orthorhombic Hf6 In3 Mo1 Nb2 in Cmmm / GGA-PBEsol / enthalpy of formation: -0.2 eV/atom